Formula	Space group	Case	Functional	Remark	Highest Γ-point phonon frequency [cm^-1]
orthorhombic AlCoNbNi	No. 47	-	PET-OMat-S (machine-learned potential)	without LO-TO splitting	294
FeCoB	Ima2	-	PET-OMat-S (machine-learned potential)	without LO-TO splitting	532
AgPd2Au	Cmmm	-	DFT (LDA)	without LO-TO splitting	211
trigonal ordered WSe₁.₇₅Te₀.₂₅	No. 156	(0001) biaxial strain, ε = -3.6%	PET-MAD-S 1.6+D3(BJ) (machine-learned potential)	without LO-TO splitting	320
orthorhombic FeISb	No. 31	-	DFT-PBE	without LO-TO splitting	243
SiNbAlC	P-3m1	-	PET-OMat-S (machine-learned potential)	without LO-TO splitting	647
WMoTe4	P-6m2	-	PET-MAD-S 1.6+D3(BJ) (machine-learned potential)	without LO-TO splitting	285
CuPt-ordered Ga₀.₅Al₀.₅As	No. 160	pressurized to 2 GPa	MACE-MPA-0 (machine-learned potential)	without LO-TO splitting	343